DFT results

Crystal  Case  Theory  Remark  Result
ZrSiS (001)/Y2C (10-14) stack  -  r2SCAN+rVV10  -  ideal work of separation 1.50 J/m2; minimum distance across the interface d_min 2.89 Å; ΔΦ (film relative to the substrate) 1.97 eV
Pnma YF3(101) on Im-3m Fe(110)  -  r2SCAN+rVV10  an idealized interface; this method failed its lab check  inverse interface capacitance (electronic response only) 0.4 m²/F; ΔEOT in the optical (ion-clamped) limit 0.1 Å
cubic HfO2 (110) (distorted by relaxation)/Au (110) stack  -  r2SCAN+rVV10  it rests on a soft mode; an idealized interface; this method failed its lab check  ion-relaxed inverse interfacial capacitance Ci⁻¹ -0.5 m²/F; ΔEOT (relaxed ions) -0.2 Å
InAs (110)/CuGaTe2 (110) heterointerface  -  HSE06  -  VBO (film − the substrate) -0.27 eV
Hf (10-10)/InBi (001) stack  -  r2SCAN+rVV10  -  ideal work of separation 2.00 J/m2; minimum distance across the interface d_min 2.89 Å; ΔΦ (film relative to the substrate) -0.50 eV
AgAlSe2 (110)/ZrSe2 (0001) stack  -  r2SCAN+rVV10  -  ideal work of separation 0.21 J/m2; minimum distance across the interface d_min 3.42 Å; interface dipole -0.07 eV
BiAl0.5Sc0.5O3/AgNbO3, (001) orientation, at the in-plane lattice constant of BiAl0.5Sc0.5O3  -  a dielectric-dependent hybrid + SOC  -  VBO (first layer − the second layer) 0.060 eV; computed bandgap of the first layer 3.158 eV; computed bandgap of the second layer 2.177 eV
TaC (100)/Al4SiC4 (10-10) stack  -  r2SCAN+rVV10  this method failed a lab check: work of separation  ideal work of separation 1.99 J/m2
RuAl (110)/Ta2O5 (100) (B-type pentoxide structure)  -  r2SCAN+rVV10  this method failed its lab check  ideal work of separation 1.44 J/m2; work of adhesion Wad (at most 2γ_metal) 1.44 J/m2; equilibrium contact angle 118 deg
ReSi/Ge (110) interface  -  r2SCAN  -  interfacial energy σ 1.51 J/m2
NaTa0.75Nb0.25O3/Ba0.5Pb0.5TiO3 on Ba0.5Pb0.5TiO3(001)  -  a dielectric-dependent hybrid + SOC  this method failed a lab check: barrier for electrons  CBO (second layer − the first layer) -0.248 eV
Mg2Si (111)/VFeSb (110) heterointerface  -  r2SCAN+rVV10 with HSE06 band edges  -  VBO (film − the substrate) 0.18 eV; CBO (film − the substrate) -0.72 eV
TaSb2 (001)/SrAs (10-10) interface  -  r2SCAN+rVV10 with HSE06 band edges  this method failed a lab check: a barrier's change between two metals on one substrate  electron Schottky barrier 0.01 eV; hole Schottky barrier 0.56 eV
CuAu3 (111)/MgB9N (0001) stack  -  r2SCAN+rVV10  -  minimum distance across the interface d_min 2.28 Å; interface dipole 0.80 eV
F-43m AgI(100) on Pnma Ca2Si(100)  -  r2SCAN+rVV10 with HSE06 band edges  -  VBO (film − the substrate) -1.18 eV; CBO (film − the substrate) 0.42 eV
Tm/InAs (001) interface  -  r2SCAN with HSE06 band edges  this method failed a lab check: a barrier's change between two contacts on one III–V crystal; this method failed a lab check: a barrier's change between two nitrides or other such compounds on Si or Ge; 4f levels left out  electron Schottky barrier -0.32 eV; hole Schottky barrier 0.56 eV
Cu3Au (110)/GdAlO3 (001) interface  -  r2SCAN+rVV10 with HSE06 band edges  this method failed a lab check: a barrier's change between two metals on one substrate; 4f levels left out  electron Schottky barrier 3.81 eV; hole Schottky barrier 3.03 eV
amorphous Hf1O1.22N0.52 on GaN  -  dielectric-dependent PBE0  a learned potential made the glass  computed band gap of the dielectric 4.311 eV
PaN (110)/LaLuO3 (001) interface  -  r2SCAN+rVV10 with HSE06 band edges  this method failed a lab check: a barrier's change between two metals on one substrate  electron Schottky barrier 2.25 eV; hole Schottky barrier 4.31 eV
Nb3B4 (001)/Ni2Ge (100) stack  -  r2SCAN+rVV10  -  ideal work of separation 3.93 J/m2; minimum distance across the interface d_min 2.14 Å; ΔΦ (film relative to the substrate) -0.94 eV
Al incorporated on Ge or Si sites at the boundary between the Ge layer and the underlying Si(110)  incorporated dose: 1.59x10^14 at/cm2  r2SCAN  -  solute segregation energy ΔE_seg referenced to a bulk-like site in Si -0.58 eV; solute segregation energy ΔE_seg referenced to a bulk-like site in Ge 0.06 eV; partitioning energy (bulk Ge minus bulk Si) -0.65 eV
Fe(110) on NaF(110) (rock salt structure)  -  r2SCAN+rVV10  this method failed a lab check: a work of adhesion's change between two substrates  ideal work of separation 0.85 J/m2; work of adhesion Wad (at most 2γ_metal) 0.85 J/m2; equilibrium contact angle 134 deg
Nb5Si3/Si (111) interface, with segregated P  -  r2SCAN with HSE06 band edges  this method failed its lab check  electron Schottky barrier 0.32 eV; hole Schottky barrier 0.80 eV
PbZr0.25Ti0.75O3/K0.5Na0.5TaO3, (001) orientation, at the in-plane lattice constant of SrTiO3  -  a dielectric-dependent hybrid + SOC  -  VBO (first layer − the second layer) 1.308 eV; computed bandgap of the first layer 2.437 eV; computed bandgap of the second layer 4.009 eV